First-principles data

formula & symmetry & system & functional & E$_{ad}$ of H using RPBE [eV] \\
\hline
tetragonal Nb$_3$Cu$_2$Tl$_2$ & No. 123 & (001)-oriented surface, slab: large & RPBE & -0.17 \\